Calculated properties

At the r2SCAN+rVV10 level, the reaction Al-O + H2S → Al-SH + H-O of one molecule with one Al-O bond in amorphous Al2O3 (at one 1.75 Å bond picked as typical, with the attacked Al bonded to 4 O, and the leaving O to 3 Al at angles of 123° and 132° to the bond, in the product) (remark: a learned potential made the glass; other bonds change too; the attacked bond doesn't fully break) shows a q_Bader(attacked Al) of 2.48 e, a QTAIM charge of the leaving O atom of -1.50 e, a q_Bader(S of the molecule) of -0.73 e and a q_Bader(transferred H) of 0.62 e.